First-principles data

Q: What does PBE0 give for YInAlN3 [P3m1]?
A: The theoretical electronic band gap is 3.42 eV.

Task: estimate the DFT-LDA result for orthorhombic B4NPAs2 [Pmm2] (at p = 6 GPa).
Answer: cell volume per atom 12.6 A^3/atom

Task: estimate the PBE+D3 result for LiBaBi [P-62m] (+1% uniaxial strain along [0001]).
Answer: strain energy per atom 0.482 meV atom⁻¹ and uniaxial tensile stress (negative in compression) 0.454 GPa

Q: What does GGA-PBEsol give for orthorhombic Mg5S2Se2Te [Imm2]?
A: The theoretical smallest valence-to-conduction band gap at the same k-point is 1.777 eV.

Task: estimate the DFT-LDA result for tetragonal In6P5As [P-4m2].
Answer: theoretical smallest valence-to-conduction band gap at the same k-point 0.403 eV

Q: What does LAK give for trigonal ZrSiC2 [P3m1]?
A: The reciprocal of the direction-averaged inverse hole effective mass is 0.806 mₑ.

Task: estimate the WC result for monoclinic MoTiSi4 [P21/m].
Answer: density of electronic states g(E) within roughly 0.4 eV on either side of the Fermi level 0.441 states/eV per atom

Q: What does CHGNet 0.3.0+D3(BJ) (machine-learned potential) give for MgAgP [Pnma] (+3% biaxial strain in the (001) plane)?
A: The cell volume per atom is 17.5 A^3/atom.

Q: What does DFT-LDA give for O1-NiO2 [P-3m1] (-0.75% biaxial strain in the (0001) plane)?
A: The lowest Γ-point phonon frequency excluding acoustic modes (imaginary reported as negative) is 513.4 1/cm.

Q: What does GGA-PBEsol give for B2NP [P3m1]?
A: The polycrystalline shear modulus in the Voigt-Reuss-Hill approximation is 190.4 GPa, the aggregate Young's modulus Y (VRH) is 444.1 GPa, the elastic tensor component C11 is 458.0 GPa, the elastic tensor component C12 is 90.82 GPa, the elastic tensor component C13 is 63.00 GPa and the elastic tensor component C33 is 664.9 GPa.

Q: What does GGA-PBEsol give for hexagonal Bi2CoLi6 [P-62m]?
A: The ΔEf is -0.08 eV atom⁻¹.

Task: estimate the r²SCAN+rVV10 result for SnSSe [C2/m].
Answer: reciprocal of the direction-averaged inverse hole effective mass 0.489 mₑ